Relaxed structures from a DFT study of these cases:
- interstitial C in Al3Li (Pm-3m)
- interstitial C next to a vacancy of Li in Al3Li (Pm-3m)
- interstitial C next to a vacancy of Al in Al3Li (Pm-3m)

They can include metastable forms and reference structures, such as a clean host or a free molecule. Learned potentials proposed many of the starting structures, and made any amorphous part.

A periodic cell (Al161CLi54), relaxed in r2SCAN:
216
Lattice="12.0029 0 12.0029 0 12.0029 12.0029 -12.0029 0 12.0029" pbc="T T T"
Al 2 0.018 2.042
Al 0.018 2 2.042
Li -3.997 0.002 4.001
Li 0.001 0.001 4.029
Li 4 0.001 4.029
Al -1.989 2 4.007
Al 2 2 4.04
Li 0.001 4 4.029
Al -2.001 0.001 6.013
Al 6.002 0.001 6.013
Al -3.999 2 6.001
Al -0.002 2 6.033
Al 4.003 2 6.033
Al -2.001 4 6.013
Al 2 4.003 6.033
Al 0.001 6.002 6.013
Li -4.011 0.003 8.005
Al -2.009 2 8.011
Al 2 2 8.022
Al 6.01 2 8.011
Li -0.004 4.005 8.02
Li 4.005 4.005 8.02
Al -2.001 6.002 8.008
Al 2 6.01 8.011
Al -2.012 -0.001 10.008
Al 6.013 -0.001 10.008
Al -7.955 2 10.011
Al -4.031 2 10.006
Al -0.01 2 10.013
Al 4.011 2 10.013
Al -2.012 4.002 10.008
Al 2 4.011 10.013
Al -4 6.003 10.006
Al -0.001 6.013 10.008
Al -2.002 8.001 10.006
Li -4.018 0.004 12.005
Li 8.019 0.004 12.005
Al -6.056 2 12.032
Al -2.012 2 12.002
Al 2 2 12.006
Al 6.013 2 12.002
Li -4.018 3.997 12.005
Li -0.004 4.005 12.002
Li 4.005 4.005 12.002
Al -6.007 5.996 12.005
Al -2.002 6.003 12.004
Al 2 6.013 12.002
Li -4.001 8.002 12.009
Li 0.004 8.019 12.005
Al -1.995 10.008 12.005
Li -7.992 4.011 12.071
Li -0.01 11.993 12.071
Al -8.02 2 14.045
Al -4.011 2 14.003
Al -0.002 2 13.994
Al 4.003 2 13.994
Al 8.012 2 14.003
Al -10.002 3.983 14.045
Al -5.998 4.002 14.025
Al -2.005 4.003 13.995
Al 2 4.003 13.994
Al 6.006 4.003 13.995
Al 9.999 4.002 14.025
Al -8.001 6.005 14.025
Al -4.005 6 14.006
Al -0.002 6.006 13.995
Al 4.003 6.006 13.995
Al 8.006 6 14.006
Al -6.003 7.998 14.006
Al -1.999 8.006 14.006
Al 2 8.012 14.003
Al 6 8.006 14.006
Al -3.997 10.004 14.006
Al -0.001 9.999 14.025
Al 4.002 9.999 14.025
Al -2.004 12.002 14.025
Li -4.005 0.002 16.004
Al -6.013 2 16.01
Al -2.011 2 15.986
Al 2 2 15.982
Al 6.012 2 15.986
Li -8.003 4 16.032
Li -4.005 3.999 16.004
Li -0.008 4.009 15.983
Li 4.009 4.009 15.983
Li 8.006 3.999 16.004
Al -10.002 5.99 16.01
Al -6 6.003 16.014
Al -2.006 6.007 16
Al 2 6.012 15.986
Al 6.007 6.007 16
Al 10.001 6.003 16.014
Li -8.004 7.998 16.004
Li -4.001 8.002 16.004
Li 0.002 8.006 16.004
Li 3.999 8.006 16.004
Li 8.002 8.002 16.004
Al -5.996 9.997 16
Al -2.002 10.001 16.014
Al 2 10.014 16.01
Al 6.003 10.001 16.014
Al -4.003 2 18.004
Al -0.034 2 17.96
Al 4.035 2 17.96
Al -6.001 4 18.016
Al -2.015 4.004 17.987
Al 2 4.035 17.96
Al 6.016 4.004 17.987
Al -8.003 6.002 18.016
Al -4.001 6.003 18.006
Al -0.003 6.016 17.987
Al 4.004 6.016 17.987
Al 8.002 6.003 18.006
Al -10.002 8 18.004
Al -6 8.002 18.006
Al -2.002 8.002 18.006
Al 2 8.004 18.004
Al 6.003 8.002 18.006
Al 10.001 8.002 18.006
Al -7.999 9.988 17.987
Al -4.001 10.001 18.006
Al 0.001 10.002 18.016
Al 4 10.002 18.016
Al 8.002 10.001 18.006
Al -5.987 12 17.987
Al 2 12.001 18.036
Al 2 2 19.726
Li -0.049 4.05 19.933
Li 4.05 4.05 19.933
Li -7.953 11.954 19.933
Li -3.991 0.003 20.007
Al -1.963 2 19.996
Al 5.964 2 19.996
Li -3.991 3.998 20.007
Li 7.992 3.998 20.007
Al -6.001 6.002 20.011
Al -2.008 6.009 20.007
Al 2 5.964 19.996
Al 6.009 6.009 20.007
Li -8.005 8.012 20.007
Li -4.001 8.002 20.008
Li 0.003 7.992 20.007
Li 3.998 7.992 20.007
Li 8.002 8.002 20.008
Al -5.994 9.995 20.007
Al -2.001 10.002 20.011
Al 2 9.994 20.014
Al 6.002 10.002 20.011
Al 9.995 9.995 20.007
Li -0.004 11.999 20.023
Li 4.005 11.999 20.023
C 2 2 21.745
Al -3.971 2 22.009
Al -0.047 2 22.014
Al -5.99 4.002 22.011
Al -1.971 4.008 22.007
Al 2 4.048 22.014
Al 5.972 4.008 22.007
Al -8.001 6.013 22.011
Al -4.002 6.003 22.009
Al -0.007 5.972 22.007
Al 4.008 5.972 22.007
Al -10.002 8.032 22.009
Al -6 8.001 22.009
Al -2.002 8.003 22.009
Al 2 7.971 22.009
Al 6.003 8.003 22.009
Al -7.995 10.032 22.007
Al -4 10.001 22.009
Al -0.001 9.991 22.011
Al 4.002 9.991 22.011
Al 8.001 10.001 22.009
Al -10.002 11.956 22.014
Al -6.031 11.996 22.007
Al 2 11.993 22.016
Al -1.946 2 24.035
Li -3.984 3.997 24.008
Al 2 5.947 24.035
Al -6 6.003 24.007
Al -1.995 5.996 24.008
Li -8.006 8.019 24.008
Li -4.001 8.002 24.012
Li 0.004 7.985 24.008
Li 3.997 7.985 24.008
Al -6.007 10.008 24.008
Al -2.002 10 24.007
Al 2 9.991 24.005
Al 6.003 10 24.007
Al -10.002 10.057 24.035
Li -0.004 11.999 24.005
Li 4.005 11.999 24.005
Li -0.01 4.011 24.074
Li -7.992 11.993 24.074
Al -0.001 6.005 26.028
Al -1.999 7.998 26.009
Al 2 7.992 26.006
Al -4.005 10.004 26.009
Al -0.002 9.998 25.998
Al 4.003 9.998 25.998
Al -5.998 12.002 26.028
Al -2.005 12.001 25.998
Al 2 12.001 25.997
Al 6.006 12.001 25.998
Li 0.002 7.998 28.007
Al -2.006 9.997 28.003
Al 2 9.992 27.989
Li -0.008 11.994 27.986
Li 4.009 11.994 27.986
Al -0.003 9.988 29.989
Al -2.015 12 29.989
Al 2 11.969 29.963
Li -0.049 11.954 31.936
Li 0.003 8.012 32.01
Al 2 10.04 31.998
Al -0.007 10.032 34.01
Al -1.971 11.996 34.01
